Ti3RuCN3 (R3m), on the lattice of Ti3NbCN3 / r2SCAN / DOS within ~0.2 eV of EF 0.466 states/eV per atom
Cs (R-3m) / LDA / DOS within ~0.2 eV of EF 1.278 states/eV per atom / mean magnitude of the group velocity on the Fermi surface 5.042 10⁵ m/s
Mo2RhPt (Pmmm) / HSE06 / DOS within ~0.2 eV of EF 0.459 states/eV per atom / mean magnitude of the group velocity on the Fermi surface 6.541 10⁵ m/s
RuLiO3 (Pmmm), on the lattice of RuAgO3 / PBEsol / DOS within ~0.2 eV of EF 0.719 states/eV per atom
Y2Pd2PBiO2 (P4mm) / PBEsol / DOS within ~0.2 eV of EF 0.708 states/eV per atom
CaGaN (P42/mmc) / SCAN+rVV10 / DOS within ~0.2 eV of EF 0.318 states/eV per atom
W4ZnGeC2 (P-6m2) / rSCAN / DOS within ~0.2 eV of EF 0.407 states/eV per atom
Ti2W5 (R-3m) / r²SCAN+SOC / DOS within ~0.2 eV of EF 0.810 states/eV per atom
CaRuRhAs2 (I-4m2) / HSE06 / DOS within ~0.2 eV of EF 0.257 states/eV per atom / Voigt–Reuss–Hill shear modulus 63.11 GPa / VRH Young's modulus 158.7 GPa / elastic tensor component C11 230.8 GPa / elastic tensor component C12 96.41 GPa / elastic tensor component C13 67.13 GPa
ordered W0.5Mo0.5 (P42/mmc) / r²SCAN+SOC / DOS within ~0.2 eV of EF 0.420 states/eV per atom
MgTaRh2 (Fm-3m) / WC / DOS within ~0.2 eV of EF 0.773 states/eV per atom / mean magnitude of the group velocity on the Fermi surface 3.135 10⁵ m/s
WNiB (Cmcm), keeping the TaNiB lattice / BEEF-vdW / DOS within ~0.2 eV of EF 0.530 states/eV per atom
Sc2TiN (Immm) / r2SCAN / DOS within ~0.2 eV of EF 0.719 states/eV per atom / mean magnitude of the group velocity on the Fermi surface 2.540 10⁵ m/s
Mg3Y (I4/mmm) / HSE06 / DOS within ~0.2 eV of EF 0.471 states/eV per atom
TaPt2Ag (P4/mmm) / r²SCAN+SOC / DOS within ~0.2 eV of EF 0.586 states/eV per atom / mean magnitude of the group velocity on the Fermi surface 4.292 10⁵ m/s
ordered Hf0.5Ti0.5Zn (Fm-3m) / r2SCAN / DOS within ~0.2 eV of EF 0.325 states/eV per atom / mean magnitude of the group velocity on the Fermi surface 2.879 10⁵ m/s / direction-averaged ωp 2.258 eV / ⟨ρλ⟩ (orientational average) 36.63 10⁻¹⁶ Ω m²
AuNiIn (F-43m), on the lattice of AuAgIn / LDA / DOS within ~0.2 eV of EF 0.762 states/eV per atom / mean magnitude of the group velocity on the Fermi surface 5.600 10⁵ m/s / largest on-site spin moment 0.000 μ_B
HfZrSe2Te2 (P-3m1), -1% biaxial strain in the (0001) plane / HSE06+D3(BJ) / DOS within ~0.2 eV of EF 0.186 states/eV per atom / strain energy per atom 1.982 meV atom⁻¹ / average in-plane normal stress (+ tensile, − compressive) -1.326 GPa
Ta2Co (I4/mcm), -3% biaxial strain parallel to (001) / PBEsol / DOS within ~0.2 eV of EF 0.797 states/eV per atom / strain energy per atom 40.17 meV atom⁻¹ / average in-plane normal stress (+ tensile, − compressive) -14.74 GPa
Gd3GaO (Pm-3m) / HSE12s (remark: not the ground state) / DOS within ~0.2 eV of EF 0.477 states/eV per atom / spin polarization P close to the Fermi level 42.54 % / Voigt–Reuss–Hill shear modulus 27.84 GPa / VRH Young's modulus 74.87 GPa / elastic tensor component C11 124.2 GPa / elastic tensor component C12 58.28 GPa
NbPt2 (I4/mmm) / r²SCAN-L / DOS within ~0.2 eV of EF 0.476 states/eV per atom / mean magnitude of the group velocity on the Fermi surface 4.699 10⁵ m/s
AuSn2 (R-3m) / MS2 / DOS within ~0.2 eV of EF 0.499 states/eV per atom / mean magnitude of the group velocity on the Fermi surface 9.495 10⁵ m/s
GeS2 (P63/mmc) / rev-vdW-DF2 / DOS within ~0.2 eV of EF 0.420 states/eV per atom / ΔE (vs. I-42d phase) 391.9 meV atom⁻¹
Zr2As (P-62m), keeping the Ti2As lattice / LAK (remark: doubtful: the average over energy may be far from the value at the Fermi level itself, and can even change the other way) / DOS within ~0.2 eV of EF 0.551 states/eV per atom
CaPdCu (Imma) / r²SCAN+rVV10+SOC / DOS within ~0.2 eV of EF 0.286 states/eV per atom
BaAu2Ga (R-3m), keeping the BaCu2Ga lattice / MS-B86bl / DOS within ~0.2 eV of EF 0.426 states/eV per atom / mean magnitude of the group velocity on the Fermi surface 7.529 10⁵ m/s
NbVN2 (Imm2), +2.4% [001] uniaxial strain, lateral dimensions fixed / PBEsol / DOS within ~0.2 eV of EF 0.165 states/eV per atom / mean magnitude of the group velocity on the Fermi surface 2.623 10⁵ m/s / ⟨ρλ⟩ (orientational average) 49.71 10⁻¹⁶ Ω m² / strain energy per atom 9.973 meV atom⁻¹ / uniaxial stress σ (positive in tension) 13.54 GPa
HfTiZnIn (P4mm), +2.4% equibiaxial strain in (001), other strain components zero / r²SCAN+SOC / DOS within ~0.2 eV of EF 0.978 states/eV per atom / mean magnitude of the group velocity on the Fermi surface 2.495 10⁵ m/s / strain energy per atom 14.93 meV atom⁻¹ / average in-plane normal stress (+ tensile, − compressive) 5.129 GPa
CdPtSn2O6 (Cmmm), pressure: 3 GPa / rev-vdW-DF2 / DOS within ~0.2 eV of EF 0.077 states/eV per atom
VRu3 (Pm-3m) / rSCAN / DOS within ~0.2 eV of EF 1.095 states/eV per atom / mean magnitude of the group velocity on the Fermi surface 4.524 10⁵ m/s
Fe4ZrSi3 (P4/mmm) / r2SCAN / DOS within ~0.2 eV of EF 0.291 states/eV per atom
CaLiAl (P-62m) / rSCAN (remark: doubtful) / DOS within ~0.2 eV of EF 0.944 states/eV per atom